Compound	Symmetry	System	Functional	Remark	Result
SiFCH3* on Si-terminated ZrSi2(021) (c < a < b)	-	-	rev-vdW-DF2	-	shortest bond from adsorbate Si to surface Si 2.41 Å; C-H bond length within the adsorbate 1.10 Å; C-Si bond length within the adsorbate 1.88 Å; Si-F bond length within the adsorbate 1.64 Å
amorphous In-Ga-Zn oxide (In:Ga:Zn = 10:1:1)	-	In atom (with a share of the trapped electrons; neighbours O at 2.09, 2.13, 2.20 and 2.20 Å; nearest metal In at 2.88 Å; 2.76 Å from the defect) at interstitial H (charge -1; as a hydroxyl; nearest metals In at 2.7 Å, In at 2.8 Å, In at 2.8 Å, In at 3.0 Å and In at 3.0 Å)	r2SCAN meta-GGA	a learned potential made the glass; metals trap two of the electrons, and in HSE06 such forms are almost never as stable as charge +1; includes a lasting rearrangement of the glass	gain of s electrons in the atom's sphere (relative to the same atom without the defect) 0.06
the reaction Me-amd* → CH3NC(CH3)NCH2* + H* on Ru(10-15) precovered with 23.6 B per nm²	-	1.35 nm² cell, Me-amd: N,N'-dimethylacetamidinate	harmonic transition-state theory on rev-vdW-DF2	this method missed its lab check on clean surfaces' barriers; the surface itself rearranges; the barrier may be far too high, as the path may not begin at the reactant's lowest pose; the search may have missed a lower arrangement of the layer; the barrier may be too low, as DFT didn't follow the whole path	log10 of the backward rate constant in s⁻¹ (300 °C, per site at unit coverages) -5.4
bare α-Al2O3 (0001) substrate	-	Cl atom (bonded to W; Cl-W 2.29 Å) of intact adsorbed WOCl4, adsorbate coverage of 0.73 per nm²	r2SCAN ΔSCF on r2SCAN+rVV10 geometries	not checked against measurements; partly dissociated, with a bond stretched by over 18%; at best metastable, as a reacted form is lower; a bond of the surface opens	initial-state part of the Cl 2p3/2 shift (relative to Cl bonded to W in gaseous WOCl4) -0.50 eV
zinc-blende GaAs	F-43m	C on As's site next to Te on As's site, charge 0, Cs symmetry	PBEsol at r2SCAN's lattice	-	mean distance from C to 4 Ga neighbours (for the defect's C, 64-site cell, one k-point) 2.039 Å
anatase TiO2	I41/amd	vanadium (V, which isn't a vacancy) on Ti's site, charge +2, spin 1/2, about C1 symmetry, nucleus: O with 1 V at 1.79 Å and 2 Ti at 2.08 to 2.10 Å, 2.62 Å from the atom with the most spin	HSE06 hybrid DFT	a lower, rearranged state exists	principal ¹⁷O hyperfine value (smallest in size) -1.26 MHz; principal ¹⁷O hyperfine value (middle in size) -1.66 MHz; principal ¹⁷O hyperfine value (largest in size) -25.3 MHz; core-polarization part of the isotropic ¹⁷O hyperfine coupling 6.79 MHz
*HCOOH → *CHOH + *O on Ir(111) predosed with chlorine to 7.8 atoms nm⁻²	-	1.03 nm² surface supercell	rev-vdW-DF2	this method missed its lab check on clean surfaces' barriers; the layer rearranges into a higher form than its reference, and a lower one may exist; the search may have missed a lower arrangement of the layer; it binds differently on the clean surface	energy of the transition state less that on the clean surface, both relative to the gas 1.15 eV
polar orthorhombic (Pca21) HfO2 with Sc on 12.5% of the cation sites and compensating vacancies on 3.12% of the O sites	-	(001) film at -2% biaxial strain, one quasi-random Hf28Sc4O62 cell, lowest unconstrained path found for polarization reversal in 32 formula units	r2SCAN+rVV10	-	volume per cation site (at the transition state) 32.34 Å³; theoretical band gap (at the transition state) 4.5 eV
O vacancy with added H and OH near the interface of SiO2 on Si(001) (model 3)	-	0.3 angstroms inside the silicon from interface 1	r2SCAN meta-GGA	one site in one model; this method missed its lab check	Si-H bond length (charge state 0) 1.514 Å; harmonic Si-H stretch wavenumber (charge state 0) 2003 cm-1; anharmonic Si-H stretch wavenumber (charge state 0) 1920 cm-1; harmonic Si-D stretch wavenumber (charge state 0) 1441 cm-1; anharmonic Si-D stretch wavenumber (charge state 0) 1398 cm-1
InHF2 + BH3 → InH2F + BH2F (gas-phase ligand exchange)	-	-	collision theory for hard spheres 5 Å across	not checked against measurements; no saddle was found, and the real rate may be far lower	log10 of an upper bound on the rate constant in cm³ molecule⁻¹ s⁻¹ (100 °C, high-pressure limit) -9.2; log10 of an upper bound on the rate constant in cm³ molecule⁻¹ s⁻¹ (200 °C, high-pressure limit) -9.2; log10 of an upper bound on the rate constant in cm³ molecule⁻¹ s⁻¹ (300 °C, high-pressure limit) -9.1; log10 of an upper bound on the rate constant in cm³ molecule⁻¹ s⁻¹ (400 °C, high-pressure limit) -9.1
α-aluminium trifluoride	-	Ca-on-Al substitution	DD-RSH-CAM	-	distance from the Ca atom to its nearest neighbour, F (charge +1) 2.06 Å; displacement of the Ca atom from the lattice site (charge +1) 0.05 Å; distance from the Ca atom to its nearest neighbour, F (charge 0) 2.06 Å; displacement of the Ca atom from the lattice site (charge 0) 0.06 Å; distance from the Ca atom to its nearest neighbour, F (charge -1) 2.10 Å; displacement of the Ca atom from the lattice site (charge -1) 0.00 Å
amorphous In-Zn oxide (In:Zn = 2:1)	-	In atom (bonded to 5 O; to 6 O without the defect; 2.47 Å from the defect) at interstitial H (charge -1; as a hydroxyl; nearest metals In at 2.4 Å, In at 2.5 Å, In at 2.6 Å, Zn at 2.6 Å and In at 2.9 Å)	HSE06 on r2SCAN geometries	such values missed their lab check, which had only other elements; a learned potential made the glass; the structure isn't a minimum in HSE06; it may ionize in a larger cell; metals trap two of the electrons, and in HSE06 such forms are almost never as stable as charge +1; includes a lasting rearrangement of the glass	quadrupole coupling C_Q of ¹¹⁵In 225 MHz